DFT results

formula	space group	system	theory	mean tensile surface stress (τ11 + τ22)/2 [N/m]
V5Te4	C2/m	(20-1) surface, ending in Te over V	r2SCAN meta-GGA	0.7
β-PdZn(1 0 0) surface	P4/mmm, No. 123	terminated by a half-occupied layer of Pd over Zn	r2SCAN meta-GGA	1.5
NaCuF3	P21/c	(001) surface, ending in Na over F	r2SCAN meta-GGA	0.0
cubic AlPt3(1 1 0) surface	Pm-3m, No. 221	terminated by a half-occupied layer of Pt over PtAl	r2SCAN meta-GGA	2.1